## CaLaAu2 (Fm-3m)
r²SCAN results
colour CIELAB (L*): 82
colour CIELAB (a*): -6
colour CIELAB (b*): 41
colour CIELAB (C*): 42

## B2 KI
r2SCAN+rVV10 results
elastic constant (C11): 39.7 GPa
elastic constant (C12): 5.0 GPa
elastic constant (C44): 5.3 GPa

## Sr8Rh3TiO16 (I-42m)
r²SCAN results
nearest neighbours (Ti–O): 1.92 Å
nearest neighbours (Rh–O): 1.96 Å
nearest neighbours (Sr–O): 2.46 Å

## Hf2TaPd (P4/mmm)
r²SCAN results
mean Bader basin volume (Hf): 15.6 Å³
mean Bader basin volume (Ta): 22.6 Å³
mean Bader basin volume (Pd): 21.9 Å³

## Ir (R-3m)
r²SCAN results
mean Bader basin volume (Ir): 14.2 Å³

## C13H13Cl2CuN3OS (P-1)
r2SCAN+rVV10 shifted to the HSE06 gap results
refractive index at long wavelengths: 1.84
electronic permittivity: 3.39
refractive index at 589 nm: 1.91
birefringence at long wavelengths: 0.376
birefringence at 589 nm: 0.427
onset of direct absorption at 1 per μm: 2.29 eV

## Rb3CuTe2 (R-3c)
r2SCAN+rVV10 results
nearest neighbours (Cu–Te): 2.42 Å
nearest neighbours (Rb–Te): 3.62 Å

## C16H34Cu2N8O2PtS4 (P-1)
HSE06 results
computed band gap: 3.19 eV

## Rb4IrSbCl12 (P4/mmm)
r2SCAN+rVV10 results
nearest neighbours (Ir–Cl): 2.35 Å
nearest neighbours (Sb–Cl): 2.42 Å
nearest neighbours (Rb–Cl): 3.36 Å

## Li2CrHf2S6 (C2/m)
r²SCAN results
sizes of spin moments (with spin-orbit coupling, Cr): 3.32 μB

## MgCu3Al9 (C2/m)
r²SCAN results
resistivity times mean free path along worst axis: 15.1 ×10⁻¹⁶ Ω m²

## Na2Mn2(C2O4)(SO3)2·2H2O (C2/c)
r2SCAN+U+rVV10 results
Curie Weiss temperature: -17 K